DFT results

anti-CdI2-type Ti2O, +3% shear strain between [11-20] and [1-100] by PBEsol -> density of states within about 0.2 eV of the Fermi level 0.362 states/eV per atom, mean Fermi velocity 3.644 10⁵ m/s, energy relative to the unstrained cell 4.346 meV/atom, shear stress 3.917 GPa
BaCd2PtSi (I4mm, #107) by r2SCAN -> density of states within about 0.2 eV of the Fermi level 0.393 states/eV per atom, Drude plasma energy (mean over directions) 4.214 eV, Drude plasma energy (in the basal plane) 3.466 eV, Drude plasma energy (along c) 5.408 eV, resistivity times mean free path, ρλ (mean over directions) 20.87 10⁻¹⁶ Ω m², resistivity times mean free path, ρλ (in the basal plane) 26.94 10⁻¹⁶ Ω m²
WC-type MoN (P-6m2, #187), +1.5% shear strain between [1-100] and [11-20] by r2SCAN -> density of states within about 0.2 eV of the Fermi level 0.534 states/eV per atom, mean Fermi velocity 6.442 10⁵ m/s, energy relative to the unstrained cell 1.634 meV/atom, shear stress 3.483 GPa
ZrVP (I4/mmm) by PBEsol -> density of states within about 0.2 eV of the Fermi level 0.600 states/eV per atom, shear modulus (Hill average) 92.08 GPa, Young's modulus (Hill average) 237.3 GPa, elastic constant C11 248.3 GPa, elastic constant C12 177.7 GPa, elastic constant C13 126.4 GPa
Mo2Ge (P4/nmm, #129), on the lattice of Ti2Ge by HSE06 -> density of states within about 0.2 eV of the Fermi level 0.580 states/eV per atom
Y2Pd2Ge (Immm) by LDA -> density of states within about 0.2 eV of the Fermi level 0.649 states/eV per atom
Mg2NbPd3 (P4/mmm) by BEEF-vdW -> density of states within about 0.2 eV of the Fermi level 0.460 states/eV per atom
TaPt2 (Immm, #71), +3.6% shear strain between [100] and [010] by HSE06 -> density of states within about 0.2 eV of the Fermi level 0.419 states/eV per atom, mean Fermi velocity 7.407 10⁵ m/s, energy relative to the unstrained cell 10.53 meV/atom, shear stress 5.908 GPa
NbRh3 (Pm-3m, #221), -1% biaxial strain in the (111) plane by LDA -> density of states within about 0.2 eV of the Fermi level 0.558 states/eV per atom, mean Fermi velocity 5.299 10⁵ m/s
NbRu (P4/nmm, #129) by LAK -> density of states within about 0.2 eV of the Fermi level 0.792 states/eV per atom, mean Fermi velocity 3.552 10⁵ m/s
Pd2AgZn (P4/mmm, #123) by vdW-DF3-opt2 -> density of states within about 0.2 eV of the Fermi level 0.246 states/eV per atom, mean Fermi velocity 9.292 10⁵ m/s
LaCuIn3 (I4mm, #107) by r2SCAN -> density of states within about 0.2 eV of the Fermi level 0.313 states/eV per atom, Drude plasma energy (mean over directions) 4.341 eV, Drude plasma energy (in the basal plane) 4.655 eV, Drude plasma energy (along c) 3.635 eV, resistivity times mean free path, ρλ (mean over directions) 20.20 10⁻¹⁶ Ω m², resistivity times mean free path, ρλ (in the basal plane) 19.13 10⁻¹⁶ Ω m²
TaTiCN (Pmm2) by PBEsol -> density of states within about 0.2 eV of the Fermi level 0.796 states/eV per atom, mean Fermi velocity 2.645 10⁵ m/s, shear modulus (Hill average) 134.6 GPa, Young's modulus (Hill average) 347.2 GPa, Drude plasma energy (mean over directions) 4.083 eV, resistivity times mean free path, ρλ (mean over directions) 9.125 10⁻¹⁶ Ω m²
K (Im-3m, #229), +2% biaxial strain in the (001) plane by AM05 -> density of states within about 0.2 eV of the Fermi level 0.759 states/eV per atom, mean Fermi velocity 8.236 10⁵ m/s, energy relative to the unstrained cell 0.549 meV/atom, mean in-plane stress, positive in tension 0.072 GPa
Zr3Cu (P4/mmm, #123) by optB86b-vdW -> density of states within about 0.2 eV of the Fermi level 0.855 states/eV per atom
Y2C electride, +0.8% biaxial strain in the (0001) plane by PBEsol -> density of states within about 0.2 eV of the Fermi level 0.953 states/eV per atom, mean Fermi velocity 2.197 10⁵ m/s, energy relative to the unstrained cell 1.687 meV/atom, mean in-plane stress, positive in tension 1.453 GPa